First-principles data

## V6RuPd [#200]
r²SCAN results
energy of formation: -0.24 eV/atom